Simulation summary

According to HSE06 hybrid DFT, NiAg2CuSn4 in C2/m, #12 has a density of states within about 0.2 eV of the Fermi level of 0.293 states/eV per atom.